Calculations on Ag on Zn's site next to Sn on Zn's site in wurtzite ZnO (space group P63mc) (charge +2, spin 1/2, about C1 symmetry, nucleus: Zn with 4 O at 1.94 to 2.00 Å, 3.05 Å from the atom with the most spin) with PBEsol on HSE06 geometries yield a net unpaired spin inside the atomic Voronoi polyhedron of 0.017 electrons.
Calculations on antimony in an interstitial position (Sb_{i}) in cubic TiC (space group #225) with optB86b-vdW on r2SCAN geometries (remark: not checked against measurements; it pushes an atom of C off its site) yield a Sb defect formation energy (reference: elemental bulk Sb) of 9.27 eV.
With ωB97M-V/SMD//B3LYP-D4, we obtain for Si-Si bond breaking by HF in the presence of H3O⁺ in water for silicon modeled as a SiHF2-SiH3 cluster (3 extra explicit H2O, [preassociated etchant] = 1 M, associative mechanism) (remark: this method missed its lab check) a contribution of the gas-phase electronic energy to Δ‡G at T = 25 °C of 199.1 kJ mol⁻¹, an implicit-solvent correction to the activation free energy at 25 °C of -151.5 kJ mol⁻¹, a ZPE part of the Gibbs barrier (25 °C) of 12.0 kJ mol⁻¹, a ΔH‡_thermal (25 °C, excl. ZPE) of 1.3 kJ mol⁻¹ and an entropic barrier −TΔS‡ at 25 °C of 49.4 kJ mol⁻¹.
With DD-PBE0 on HSE06 geometries, we obtain for Se on Si's site next to Sn on Si's site in diamond cubic Si (space group Fd-3m) (charge +1, spin 1/2, about C3v symmetry, nucleus: Si with 3 Si at 2.34 Å and 1 Se at 2.51 Å, with the most spin, mean of 3 alike) (remark: probably depends on the cell's size) a net unpaired spin inside the atomic Voronoi polyhedron of 0.117 electrons.
Calculations on an ordered monolayer of C6H6O (R-OH → RO* + H*, R = phenyl, H* on a surface anion) on bare monoclinic ZrO2(-111) (2.25 molecules per nm², 1 per cell) with rev-vdW-DF2 (remark: this kind of calculation missed its lab check) yield a SAM thickness (uncoated surface's top atom to molecules' top atom, H atoms excluded) of 2.9 Å.
With PBE0-D3(BJ) on r2SCAN+rVV10 geometries, we obtain for the reaction Se-Se + CH3OH → Se-OCH3 + H-Se of one molecule with one Se-Se bond in a-GeSe2 (at one 2.38 Å bond picked for a low transition state, with the attacked Se bonded to 1 Ge and 1 Se, and the leaving Se to 1 Ge and 1 Se at an angle of 96° to the bond) (remark: the same calculation in r2SCAN+rVV10 missed its lab check on reaction energies; a learned potential made the glass; counted from a lower form of the glass) an energy of the product minus that of the free molecule plus the empty glass of 0.99 eV.
Calculations on the reaction CH3C(CH2)N* → CH3C(CH)N* + H* on Al/Cu-terminated θ-CuAl2(101) with r2SCAN+rVV10//rev-vdW-DF2 (remark: not checked against measurements; the surface itself rearranges) yield a reaction energy with each species adsorbed separately of -0.16 eV.
Calculations on a C atom (in C4H12N2Ti; bonded to 3 H and N; one of 4 alike) of the adsorbed product of the step O-H* + O-Ti(NMe2)3* → (O)2Ti(NMe2)2* + HNMe2 (earlier: Ti(NMe2)4 binds at O-H and loses NMe2 as HNMe2) on am-Ta2O5 with a surface OH concentration of 4.7 per nm² (surface concentration Γ = 0.79 nm⁻²) with HSE06 ΔSCF on r2SCAN+rVV10 geometries (remark: its lab check passed, but had no case like this; one small patch, and a learned potential made the glass; the surface is metastable, as it has a lower form; the product may have lower forms) yield an E_B(C 1s) (adsorbate-free surface E_vac = 0, calibrated to one experimental line) of 290.01 eV.
With harmonic transition-state theory on optB88-vdW//rev-vdW-DF2, we obtain for Al(CH3)2ClI* → Al(CH3)2Cl* + I* over the clean Al-terminated D023-ZrAl3(110) surface (remark: the same calculation in rev-vdW-DF2 missed its lab check on barriers; the saddle is mainly another motion than the bond's breaking) a base-10 logarithm of the forward reaction rate constant in s⁻¹ at 200 °C of 8.6, a base-10 logarithm of the forward reaction rate constant in s⁻¹ at 300 °C of 9.3, a base-10 logarithm of the forward reaction rate constant in s⁻¹ at 400 °C of 9.9 and a base-10 logarithm of the per-site reverse rate constant in s⁻¹ at 300 °C and unit coverages of 6.0.
With RPBE//rev-vdW-DF2, we obtain for the dissociation of adsorbed CH3CH2I to adsorbed C2H5 and I on Mo(110) with 2.3 preadsorbed acetylacetonate ligands per nm² (1.75 nm² cell, acac: acetylacetonate) (remark: the layer has a lower arrangement that the search missed; the reactant is unbound in this method, so this means little) an activation energy from the adsorbed reactant of 0.99 eV.
Calculations on the etch step (*O)SiF3 + HF(g) → *OH + SiF4(g) (HF breaking the last Si-O back bond; once the site has reacted with 2 HF) on non-crystalline SiO2 bearing 4.1 fluorine atoms per nm² (at the Si atom initially coordinated to three F at 1.56, 1.57 and 1.57 Å and one O at 1.60 Å, breaking the 1.60 Å bond, 1.45 nm² supercell) with RPBE//r2SCAN+rVV10 (remark: not checked against measurements; one patch of a glass that a learned potential made; one site of one small amorphous model; the surface is metastable, as it has a lower form) yield a pre-reaction adsorption energy (negative = favorable) of -0.20 eV, a net energy change from isolated reactants to isolated products of -0.61 eV, an E(adsorbed products) − E(separated reactants) of -0.06 eV and a desorption energy of the gas-phase product of -0.55 eV.
With DFT (r2SCAN), we obtain for AlN (wurtzite), Ca content 8.33% and Ti content 8.33% of cation sites ((0001) epitaxial film, +2% biaxial strain, alloy modeled by one Al40Ca4Ti4N48 SQS, polarization reversal of 48 formula units along the lowest path found without constraints) (remark: not checked against measurements) a polarization switching barrier of 62.9 meV per formula unit.